Formula	Symmetry	Case	observed	Theory	Remark	Result
CsBaTa₃Ru₈In₂Sn₅	Pmmm, no. 47	-	-	r²SCAN+rVV10	-	ΔHf -0.3 eV atom⁻¹
Sc₂CoGa	P4/mmm, no. 123	-	-	r²SCAN	-	shear modulus G 62 GPa; Young's modulus 153 GPa
KCuHfS₃	Cmcm, no. 63	(130) facet	-	r²SCAN+rVV10	-	surface formation energy 0.6 J/m²
Mg₂SeF₂	I4₁/amd, no. 141	(116) facet	-	r²SCAN	-	surface formation energy 0.5 J/m²
Ta₄S	P4/nmm, no. 129	-	-	optB88-vdW	-	barrier height for layer gliding 12.02 meV/Å^2; energy barrier for interlayer sliding at the more resistant gap if two exist 12.02 meV/Å^2
double perovskite Sr₂LuNbO₆	-	-	-	r²SCAN	-	average volume per atom 14 Å3/atom
orthorhombic perovskite CaVO₃	-	(100) facet	-	r²SCAN	-	surface formation energy 1.1 J/m²
VCu₄	I4/m, no. 87	without spin polarization	-	r²SCAN	-	density 8.53 g/cm³; total DOS at the Fermi energy 0.968 per eV per atom
NaCa₂Mn₂V₃O₁₂	I4₁/acd, no. 142	-	-	r²SCAN+U	-	average volume per atom 12 Å3/atom
paratellurite (tellurium dioxide)	-	(101) facet, slab: large	-	the study of adsorption in HSE06 (starting from r²SCAN's structures)	-	ΔE_ads(OH) at the HSE06 level 1.72 eV
Co₂Ge₃	C2/c, no. 15	-	-	r²SCAN	-	average volume per atom 15 Å3/atom
Sr2MgHgP2F2	P-4m2	-	-	HSE06	-	calculated min. direct gap 1.85 eV
Al₂Th₄N₃	P3̄m1, no. 164	-	-	PBEsol	-	shear modulus G 48 GPa; Young's modulus 127 GPa
Ti₃VO₆	R3, no. 146	-	-	r²SCAN	-	density 4.68 g/cm³; cohesive energy (E_coh) 6.65 eV atom⁻¹; total DOS at the Fermi energy 0.186 per eV per atom
Li₂BaTiSe₄	I4̄2m, no. 121	-	-	r²SCAN+rVV10	-	net spin moment 0.0 μB per atom
Li₂CuAl₄Si₂	I4/mmm, no. 139	-	-	r²SCAN	-	shear modulus G 37.3 GPa; Young's modulus 92.9 GPa
sodium disilicate	P2/c, no. 13	-	Na2Si2O5 (SOL-A): formation enthalpy = -590.36 kcal/mol (298 K)	r²SCAN	-	ΔHf -2.7 eV atom⁻¹
TlTi₆O₄N₄	Pmmn, no. 59	-	-	r²SCAN	-	ΔHf -2.3 eV atom⁻¹
NiTc₂O₈	P3̄, no. 147	-	-	r²SCAN+U	-	average volume per atom 16 Å3/atom
Pd₂Cd₃	Immm, no. 71	-	-	r²SCAN+rVV10	-	K0 115 GPa
CsSc₃HfGeN₃	Cmcm, no. 63	-	-	r²SCAN	the magnetic order is undecided	maximum on-site magnetic moment 0.05 μ_B; net magnetization 0.03 T; magnitude of the spin polarisation of the Fermi-level density of states 12 %; E(lowest non-FM order) − E(FM) 1 meV per magnetic atom
K2ScSbSe4	R-3m	-	-	r²SCAN+rVV10	-	net spin moment 0.0 μB per atom
Si₅Se	Cmcm, no. 63	-	-	r²SCAN+rVV10	-	average volume per atom 21 Å3/atom
Ti₄N₅	P1̄, no. 2	(3̄11) facet	-	r²SCAN	-	surface formation energy 1.3 J/m²
GaN	P63/mmc	-	GaN (wurtzite, P63mc): bulk modulus = 210 GPa (300 K, adiabatic, from the measured elastic constants)	r²SCAN	-	K0 166 GPa
LiBeSnPN₄	I4̄, no. 82	hydrogen interstitial	-	r²SCAN	-	single-atom hydrogen binding energy in the host -2.17 eV; partial atomic volume of a single added H atom 7.9 Å3
CsCl-type RhIn	-	(210) facet	-	r²SCAN+rVV10	-	vacuum work function 4.5 eV
Ca₅Mo₂Re₆O₃₂	P1̄, no. 2	-	-	r²SCAN	-	average volume per atom 18 Å3/atom
Mn5GaB2	I4/mcm	-	-	r²SCAN	-	K0 135 GPa
ScHf₂ZrC₂N₂	Pmma, no. 51	(100) facet, slab: large	-	RPBE	-	DFT-RPBE adsorption energy E_ads of H -0.29 eV
magnesium cyanamide	R3̄m, no. 166	-	-	r²SCAN+rVV10	-	density 2.50 g/cm³; formation energy ΔEcp relative to the most competing phases -325 meV/atom; cohesive energy (E_coh) 5.57 eV atom⁻¹
RhPt₂Cu	P4/mmm, no. 123	-	-	r²SCAN	-	K0 234 GPa